Simulation summary

## B2NP in P3m1, +1% biaxial strain in the (11-20) plane
GFN1-xTB (tight binding) results
lowest optical-branch frequency at the BZ center (negative for an imaginary mode): 270.1 cm⁻¹

## RuRh3Co2 in C2/m
SevenNet-l3i5 (machine-learned potential) results
lowest optical-branch frequency at the BZ center (negative for an imaginary mode): -29.58 cm⁻¹

## Hg2SSe in Pmc21
PET-OMat-S+D3(BJ) (machine-learned potential) results
lowest optical-branch frequency at the BZ center (negative for an imaginary mode): 19.29 cm⁻¹

## TaAs in P-6m2, +1.5% biaxial strain in the (0001) plane
PET-MAD-S 1.6 (machine-learned potential) results
lowest optical-branch frequency at the BZ center (negative for an imaginary mode): 232.7 cm⁻¹